Compound, Space group, System, Theory, Remark, Result
surface reaction CFO_ads → CF_ads + O_ads on single-crystal Rh(211), -, -, harmonic transition-state theory on r2SCAN+rVV10//rev-vdW-DF2, the same calculation in rev-vdW-DF2 missed its lab check on barriers; the slab's lower magnetic state isn't used, "log10 of the forward rate constant in s⁻¹ (200 °C) 0.2; log10 of the forward rate constant in s⁻¹ (300 °C) 2.3; log10 of the forward rate constant in s⁻¹ (400 °C) 3.8; log10 of the backward rate constant in s⁻¹ (300 °C, per site at unit coverages) 1.6"
monoclinic HfO2, "P21/c, monoclinic", "Hf-site Au (Au_Hf), charge 0, spin 1/2, about C1 symmetry, nucleus: Hf with 7 O at 2.04 to 2.26 Å, 2.1 Å from the atom with the most spin", DD-PBE0 on HSE06 geometries, this charge is never the stable one; the isotropic part lacks core polarization, isotropic ¹⁷⁷Hf hyperfine coupling a -19.1 MHz; axial ¹⁷⁷Hf hyperfine coupling b (A∥ = a + 2b) -0.85 MHz
CoSi2 (210), "Fm-3m, cubic", outer planes as cut: Co/Si2/Co/Si2 at depths of 0.0/0.6/1.2/1.8 Å, r2SCAN+rVV10//rev-vdW-DF2, not checked against measurements, surface energy (at mid-range chemical potentials) 2.83 J/m²
"initially bare Si0.5Ge0.5(100), with buckled dimers (p(2×2)), after adsorbing 0.8 HF per nm²", -, "periodic surface cell, 1.23 nm² in area", HSE06//r2SCAN+rVV10, one random arrangement of the alloy; r2SCAN+rVV10 missed its lab check on level shifts, shift of the vacuum level from the unmodified surface (against the potential deep in the slab) 0.12 eV
gaseous BH2CH2CHCH2, -, -, ωB97X-D3(BJ), -, dipole moment 1.34 D
aqueous cleavage of the Si-N bond of Si(OH)3-NH2 (a cluster model of silicon nitride) by water (helped by NH4⁺), -, "associative attack at 1 molar etchant, with 3 more water molecules included explicitly", r2SCAN-D4/SMD//B3LYP-D4, this method missed its lab check; the change with temperature is unreliable; ωB97M-V's Si-N barriers are far below those from measured etch rates, "log10 of the Eyring rate per bond in s⁻¹ (80 °C, 1 mol/L of etchant) 8.0"
Ru substitutional at the S site of freestanding single-layer 2H-WS2, -, -, r2SCAN+rVV10, -, most stable charge with Fermi level in mid gap 0.00 e
interstitial H in amorphous Ga-Zn oxide (Ga:Zn = 5:1), -, "mean over 13 sites with 1 Ga + 1 Zn around the site, Fermi level at the conduction band minimum, against ½H2", HSE06, a learned potential made the glass; not checked against measurements, "formation energy (charge -1, counting only the hydride at -1) 0.50 eV"
gas-phase ion-pair formation e⁻ + Cu(acac) → Cu⁺ + acac⁻ + e⁻, -, acac: acetylacetonato, r2SCAN-D4//ωB97X-D3(BJ), not checked against measurements, thermochemical threshold energy at 0 K 9.04 eV
"CH3CCHC(CH2)O* dissociation into CH3CCHCCH2* + O* on ScSi(010) (Sc/Si termination, c < a < b setting)", -, -, harmonic transition-state theory on r2SCAN+rVV10//rev-vdW-DF2, the same calculation in rev-vdW-DF2 missed its lab check on barriers; the program warned about an electronic state, "log10 of the backward rate constant in s⁻¹ (300 °C, per site at unit coverages) 0.5"
gas-phase complex formed between HfCl4 and SiF(OH)(OSiH3)2 before they react to yield Hf(OSiF(OSiH3)2)Cl3 and HCl, -, singlet; second reactant: a molecular model of a silanol beside a fluoride; surface modeled: silica, ωB97M-V//ωB97X-D3(BJ), not checked against measurements, enthalpy at 298 K relative to the separated reactants -75.5 kJ/mol
"NH2/NH-terminated β-Si3N4(0001) (6.0 NH2 nm⁻², 6.0 NH nm⁻²)", -, "band of the wag of NH2 bonded to Hf and Si (one mode per cell) at the reacting site after the step N-H* + Hf(NMe2)4 → N-Hf(NMe2)3* + HNMe2, computational cell 1.5 nm² in area", r2SCAN+rVV10, such values missed their lab check in r2SCAN+rVV10; the product may have lower forms, harmonic wavenumber 835 cm-1
amorphous SiO2 with 4.1 OH per 100 Å² of surface, -, "reaction Ru(tmm)(CO)3 → Ru(tmm)(CO)2* + CO (Ru(tmm)(CO)3 = tricarbonyl(trimethylenemethane)ruthenium) at a full inhibitor layer of tris(dimethylamino)(methyl)silane (bound by SiMe(NMe2)3 + H* → SiC5H15N2* + C2H7N; 1.4 per nm²), less one molecule per cell,, 10 Pa gas pressure, 1.45 nm² cell", transition-state theory on optB88-vdW//r2SCAN+rVV10, not checked against measurements; an unconfirmed saddle; one patch of a glass that a learned potential made; the slab has a lower form; with estimated vibrations, log10 of the rate constant of the reaction from the adsorbed state in s⁻¹ (250 °C) -5.1
reaction of InF3 with SiH4 to form In(SiH3)F2 and HF in the gas phase, -, -, ωB97X-D3(BJ), -, In-Si distance (new bond in the first product) 2.51 Å; In-Si Mayer bond order (new bond in the first product) 0.95; Hirshfeld charge on the In in the first product 0.68 e; H-F distance (new bond in the second product) 0.93 Å; H-F Mayer bond order (new bond in the second product) 0.97
bare m-ZrO2(-111) surface, -, "ordered monolayer of the thiol C6H6S (R-SH → RS* + H*, R = phenyl, H* on a surface anion), Γ = 2.25 molecules nm⁻², 1/cell", optB88-vdW on rev-vdW-DF2 geometries, not checked against measurements, "reaction energy per molecule (from the uncoated surface and the gas, negative if favourable) -2.05 eV"
RhSi, P213, "free-standing 0.75 nm diameter [111] nanowire, 28 atoms per repeat, as Rh14Si14, 300 K, current along the wire", PBEsol + non-self-consistent spin-orbit coupling on rescaled r2SCAN geometries, not checked against measurements; partly reconstructed from the ideal cut, ballistic conductance (Fermi level shifted by -0.2 eV) 1.35 G₀; ballistic conductance (Fermi level shifted by -0.1 eV) 0.918 G₀; ballistic conductance (Fermi level shifted by +0.1 eV) 0.870 G₀; ballistic conductance (Fermi level shifted by +0.2 eV) 0.449 G₀
gas-phase dissociative ionization e⁻ + SiH3(dmae) → SiH3 + dmae⁺ (rearranged) + 2 e⁻, -, dmae: 2-dimethylaminoethoxo, CCSD(T)//ωB97X-D3(BJ), not checked against measurements, thermochemical threshold energy at 0 K 9.55 eV
ligand redistribution IrCl3(g) + Zn(C2H5)2(g) → Ir(C2H5)Cl2(g) + Zn(C2H5)Cl(g), -, -, ωB97M-V//ωB97X-D3(BJ), not checked against measurements; strong spin-orbit coupling is left out, "activation enthalpy at 298 K (from separated reactants, triplet path) -68.4 kJ/mol"
Si(100)-(2×1):Cl with Cl–Si–Si–Cl dimers, -, "surface Si atom (bonded to 4 Si, and to Ru of the adsorbate; 4.2 Å below the adsorbate-free surface's top heavy atom) beside reacted RuO4 (split into Ru (on Si) and 4 × O (on Si)), coverage 0.85 × 10¹⁴ cm⁻²", r2SCAN+rVV10, other products may be lower, shortest bond length Si-Si 2.31 Å; longest bond length Si-Si 2.48 Å; bond length Si-Ru (to the adsorbate) 2.42 Å
amorphous InGaZnO4 quenched at 3 K/ps, -, "O atom (neighbours Ga at 1.83 Å (which has 4 O), Ga at 1.93 Å (5 O), Zn at 2.04 Å (4 O)), quenched sample no. 4, free of defects", r²SCAN, not checked against measurements; a learned potential made the glass, initial-state O 1s binding-energy shift (relative to its element's mean in the defect-free film) -0.32 eV
interstitial H near the interface of Si3N4 on the polar faces of GaN, -, "2.5 Å into the amorphous Si3N4 from interface 2, the N face, (000-1), of GaN against Si3N4, bonded to 1 N at charge +1, bonded to 1 Si at charge -1, Fermi level at the VBM of GaN, against H2 molecules", HSE06, one site in one model; not checked against measurements, formation energy (charge +1) -3.54 eV
V + Xe system (two neutral atoms in free space), -, "lowest-energy state found, with respect to the isolated atoms", scalar-relativistic r2SCAN, not checked against measurements; r2SCAN's free V atom has a configuration that isn't the lowest in CCSD(T), interaction energy (1.6 Å apart) 18.52 eV; interaction energy (1.8 Å apart) 8.720 eV; interaction energy (2 Å apart) 3.959 eV; interaction energy (2.2 Å apart) 1.705 eV; interaction energy (2.4 Å apart) 0.678 eV; interaction energy (2.6 Å apart) 0.233 eV
CaF2, "Fm-3m, cubic", Ca-site Li (Li_Ca), HSE06, this charge state isn't settled, "distance from the Li atom to its nearest neighbour, F (charge +2) 1.94 Å; displacement of the Li atom from the lattice site (charge +2) 0.60 Å"
O + Ge system (two neutral atoms in free space), -, "lowest electronic state found, head-on collision, vs. center-of-mass energy", scalar-relativistic r2SCAN, not checked against measurements, distance of closest approach (at 1 eV) 1.240 Å; distance of closest approach (at 3 eV) 1.209 Å; distance of closest approach (at 10 eV) 1.131 Å; distance of closest approach (at 30 eV) 1.004 Å; distance of closest approach (at 100 eV) 0.805 Å; distance of closest approach (at 300 eV) 0.591 Å
4-layer stack of InSe in AbbA BccB CaaC BccB stacking, -, "sites labeled bottom to top, uppercase for anions and lowercase for cations", LDA, not checked against measurements; the LDA lacks long-range dispersion, interlayer binding energy (per interface) 10.21 meV/Å²
high-temperature LaIr2Si2, -, structure optimized with r2SCAN, PBEsol + Boltzmann transport with a constant mean free path, not checked against measurements, "transverse orbital magnetoresistance Δρ/ρ (averaged over three axes, with field times mean free path at 100 T nm) 0.62 %; transverse orbital magnetoresistance Δρ/ρ (averaged over three axes, with field times mean free path at 1000 T nm) 23 %; longitudinal orbital magnetoresistance Δρ/ρ (averaged over three axes, with field times mean free path at 100 T nm) 0.22 %; longitudinal orbital magnetoresistance Δρ/ρ (averaged over three axes, with field times mean free path at 1000 T nm) 4.4 %"
polar orthorhombic HfO2 (space group Pca2_1) with 9.38% of the cations replaced by Sc and 9.38% by P, -, "stress-free, Hf26Sc3P3O64 SQS supercell, one configuration", r2SCAN+rVV10, -, effective coordination number of O 2.8; mean bond length of O 2.006 Å
aqueous ligand substitution [FeF2(H2O)4] + F⁻ → [FeF3(H2O)3]⁻ + H2O, -, -, PBE0-D3(BJ)/SMD//B3LYP-D4 with 12 explicit outer waters, the same calculation in ωB97M-V/SMD missed its lab check; the method's mean absolute error on like measurements is 2.2 log units, log10 of the binding constant at 25 °C -1.4
"loss of one Cl atom from adsorbed SiClCH3 to the surface, forming SiCH3* and Cl*, on Si-terminated TaSi2(10-12)", -, -, RPBE//rev-vdW-DF2, not checked against measurements, reaction energy (each species adsorbed separately) -0.49 eV
C2H4/Al3Ti(110) (Al-terminated), -, -, r2SCAN+rVV10//rev-vdW-DF2, the same calculation in rev-vdW-DF2 missed its lab check, adsorption energy (negative if bound) -0.52 eV; formation energy (against CH4(g) and H2(g)) 2.10 eV
amorphous In-Ga-Zn oxide (In:Ga:Zn = 4:2:3), -, "O atom (bonded to 1 Ga and 2 Zn; 3.23 Å from the defect) at an O vacancy holding one H (charge +1; as H on metal; the missing O was bonded to 1 In, 1 Ga and 1 Zn; nearest metals Ga at 1.9 Å, Zn at 2.3 Å, In at 2.6 Å, Zn at 3.0 Å and In at 3.5 Å)", r²SCAN, "not checked against measurements; a learned potential made the glass; without the cell's charged background, about 0.2 eV higher per unit of positive charge; with the core hole its sign may differ", initial-state O 1s binding-energy shift (relative to its element's mean in the defect-free film) -0.74 eV; initial-state O 1s binding-energy shift (relative to the same atom without the defect) 0.20 eV
HfZrO4, "Pc, monoclinic", "interstitial N atom (N_i), polar orthorhombic phase, Hf and Zr in alternate (001) planes, charge +1, C1 symmetry, atom: the defect's N, with 2 O, 1 Zr and 1 Hf as neighbours", r²SCAN, -, "single-atom (Einstein) wavenumber (stiffest axis, with all other atoms held) 893 cm-1; single-atom (Einstein) wavenumber (middle axis, with all other atoms held) 622 cm-1; single-atom (Einstein) wavenumber (softest axis, with all other atoms held) 518 cm-1"